Simulation summary

X2-LSO by r²SCAN shifted to the HSE06 gap => threshold energy for direct absorption of 1 per micrometer 6.48 eV, calculated onset–gap separation (E_onset − E_gap) 0.23 eV, threshold energy for direct absorption of 10 per micrometer 7.63 eV, direct optical absorption coefficient α at λ = 589 nm 0.00 per μm, photovoltaic efficiency limit of a 0.5 μm film from direct optical transitions 0.0 %
monoclinic CuO6TeZn2 (P2_1/c, No. 14) by r²SCAN shifted to the HSE06 gap => threshold energy for direct absorption of 1 per micrometer 3.48 eV, calculated onset–gap separation (E_onset − E_gap) 0.15 eV, threshold energy for direct absorption of 10 per micrometer 3.61 eV, direct optical absorption coefficient α at λ = 589 nm 0.00 per μm, photovoltaic efficiency limit of a 0.5 μm film from direct optical transitions 1.3 %
Ca2RhTaO6 (P21/c) by r²SCAN shifted to the HSE06 gap => threshold energy for direct absorption of 1 per micrometer 3.17 eV, calculated onset–gap separation (E_onset − E_gap) 0.21 eV, threshold energy for direct absorption of 10 per micrometer 3.84 eV, direct optical absorption coefficient α at λ = 589 nm 0.00 per μm, photovoltaic efficiency limit of a 0.5 μm film from direct optical transitions 2.9 %
wurtzite-kesterite Ag2S4SiZn by r²SCAN shifted to the HSE06 gap => threshold energy for direct absorption of 1 per micrometer 3.15 eV, calculated onset–gap separation (E_onset − E_gap) 0.20 eV, threshold energy for direct absorption of 10 per micrometer 4.21 eV, direct optical absorption coefficient α at λ = 589 nm 0.00 per μm, photovoltaic efficiency limit of a 0.5 μm film from direct optical transitions 3.0 %
monoclinic strontium metavanadate (SrV2O6) (C2/m, No. 12) by r²SCAN shifted to the HSE06 gap => threshold energy for direct absorption of 1 per micrometer 4.63 eV, calculated onset–gap separation (E_onset − E_gap) 0.06 eV, threshold energy for direct absorption of 10 per micrometer 4.67 eV, direct optical absorption coefficient α at λ = 589 nm 0.00 per μm, photovoltaic efficiency limit of a 0.5 μm film from direct optical transitions 0.0 %
hexagonal O12Se2TlV3 (P6_3, No. 173) by r²SCAN+rVV10 shifted to the HSE06 gap => threshold energy for direct absorption of 1 per micrometer 4.04 eV, calculated onset–gap separation (E_onset − E_gap) 0.09 eV, threshold energy for direct absorption of 10 per micrometer 4.36 eV, direct optical absorption coefficient α at λ = 589 nm 0.00 per μm, photovoltaic efficiency limit of a 0.5 μm film from direct optical transitions 0.0 %
monoclinic potassium holmium uranium sulfide (K2Ho2US6) (C2/m, No. 12) by r²SCAN+rVV10 shifted to the HSE06 gap (remark: 4f levels left out) => threshold energy for direct absorption of 1 per micrometer 2.86 eV, calculated onset–gap separation (E_onset − E_gap) 0.03 eV, threshold energy for direct absorption of 10 per micrometer 4.59 eV, direct optical absorption coefficient α at λ = 589 nm 0.00 per μm, photovoltaic efficiency limit of a 0.5 μm film from direct optical transitions 3.3 %
rhombohedral B2O6Tl2Zr (R-3m, No. 166) by r²SCAN+rVV10 shifted to the HSE06 gap => threshold energy for direct absorption of 1 per micrometer 4.78 eV, calculated onset–gap separation (E_onset − E_gap) 0.00 eV, threshold energy for direct absorption of 10 per micrometer 4.83 eV, direct optical absorption coefficient α at λ = 589 nm 0.00 per μm, photovoltaic efficiency limit of a 0.5 μm film from direct optical transitions 0.0 %
monoclinic zinc iodate (Zn(IO3)2) (P2_1, No. 4) by r²SCAN shifted to the HSE06 gap => threshold energy for direct absorption of 1 per micrometer 4.82 eV, calculated onset–gap separation (E_onset − E_gap) 0.07 eV, threshold energy for direct absorption of 10 per micrometer 5.13 eV, direct optical absorption coefficient α at λ = 589 nm 0.00 per μm, photovoltaic efficiency limit of a 0.5 μm film from direct optical transitions 0.0 %
orthorhombic ClHI2K2O6 (Pca2_1, No. 29) by r²SCAN shifted to the HSE06 gap => threshold energy for direct absorption of 1 per micrometer 4.40 eV, calculated onset–gap separation (E_onset − E_gap) 0.11 eV, threshold energy for direct absorption of 10 per micrometer 4.47 eV, direct optical absorption coefficient α at λ = 589 nm 0.00 per μm, photovoltaic efficiency limit of a 0.5 μm film from direct optical transitions 0.0 %
monoclinic lithium manganese oxide (Li3Mn4O8) (C2/m, No. 12) by r²SCAN+U shifted to the HSE06 gap => threshold energy for direct absorption of 1 per micrometer 3.05 eV, calculated onset–gap separation (E_onset − E_gap) 0.41 eV, threshold energy for direct absorption of 10 per micrometer 4.47 eV, direct optical absorption coefficient α at λ = 589 nm 0.00 per μm, photovoltaic efficiency limit of a 0.5 μm film from direct optical transitions 3.5 %
monoclinic As2ClGd5O10 (C2/m, No. 12) by r²SCAN shifted to the HSE06 gap => threshold energy for direct absorption of 1 per micrometer 4.52 eV, calculated onset–gap separation (E_onset − E_gap) 0.04 eV, threshold energy for direct absorption of 10 per micrometer 4.69 eV, direct optical absorption coefficient α at λ = 589 nm 0.00 per μm, photovoltaic efficiency limit of a 0.5 μm film from direct optical transitions 0.0 %